RuNi (space group R-3m, no. 166) ((0001) plane strained biaxially by -0.8%) was studied in PET-OMat-S (machine-learned potential), where its volume equals 12.3 Å³ per atom.